With r2SCAN+rVV10, we obtain for an isolated W adatom on Cu(111) whose top layer contains Pt at a fraction of 1/4 (remark: the adatom is metastable, as it's lower once it enters or rearranges the surface; the added element's arrangement is assumed) an exchange-reaction energy with a surface atom of -2.070 eV.

With PBEsol, we obtain for a single W adatom on two layers of pseudomorphic Ti on Ta(110) (remark: the added element's arrangement is assumed) an exchange-reaction energy with a surface atom of -1.384 eV.